- the reaction CH3CH* → CH3* + CH* on Mo/Si-terminated tetragonal MoSi2(110): optB88-vdW//rev-vdW-DF2 (remark: the same calculation in rev-vdW-DF2 missed its lab check) barrier height from the adsorbed reactant to the transition state 0.89 eV
- reaction Mo((CH3)3CN)2(N(CH3)2)2* → Mo(CH3C(CH2)(CH3)N)((CH3)3CN)(N(CH3)2)2* + H* on Mo(321) precovered with 7.8 H per nm², in-plane cell area 1.67 nm²: r²SCAN+rVV10//rev-vdW-DF2 (remark: the same calculation in rev-vdW-DF2 missed its lab check on clean surfaces' barriers) barrier height from the adsorbed reactant to the transition state 0.64 eV, transition-state energy referenced to the vapor-phase reactant -4.09 eV, ΔΔE_TS (covered − clean, each vs. gas phase) 0.63 eV
- ring-opening step cyclo[C(CH2C)CHCHCHCH]* -> CHCHCHCHCCH2C* on the Ir(100) surface: optB88-vdW//rev-vdW-DF2 (remark: the same calculation in rev-vdW-DF2 missed its lab check) barrier height from the adsorbed reactant to the transition state 1.14 eV
- conversion of surface-bound CH3CH2OH to surface-bound CH3CH2O and one H adatom on Ru(0001) with acac preadsorbed at an areal density of 2.5 nm⁻², 1.59 nm² cell, acac: acetylacetonate: optB88-vdW//rev-vdW-DF2 (remark: the same calculation in rev-vdW-DF2 missed its lab check on clean surfaces' barriers; the barrier may be too high, as the path starts above the reactants' lowest state) barrier height from the adsorbed reactant to the transition state 0.98 eV
- dissociation of adsorbed CF3C(O)CC(CF3)O into adsorbed CF2C(O)CC(CF3)O and F on Rh(100): RPBE//rev-vdW-DF2 barrier height from the adsorbed reactant to the transition state 1.14 eV
- C2H2* → CHC* + H*, Al/Cu-terminated η2-CuAl(001), axes b < c < a: r²SCAN+rVV10//rev-vdW-DF2 (remark: the same calculation in rev-vdW-DF2 missed its lab check) barrier height from the adsorbed reactant to the transition state 1.57 eV, transition-state energy referenced to the vapor-phase reactant -0.50 eV
- decomposition of surface-bound Al(CH3)2F to surface-bound Al(CH3)F and CH3 on aluminum-terminated Ni2Al3(10-11): optB88-vdW//rev-vdW-DF2 (remark: the same calculation in rev-vdW-DF2 missed its lab check) barrier height from the adsorbed reactant to the transition state 0.31 eV, transition-state energy referenced to the vapor-phase reactant -1.51 eV
- dissociation of adsorbed Al(C2H5)3Cl into Al(C2H5)3* and Cl* on Al-terminated ZrAl3(110) (D0₂₃ structure): optB88-vdW//rev-vdW-DF2 (remark: the same calculation in rev-vdW-DF2 missed its lab check; only an estimate, as no saddle converged; further bonds break past the saddle) barrier height from the adsorbed reactant to the transition state 0.31 eV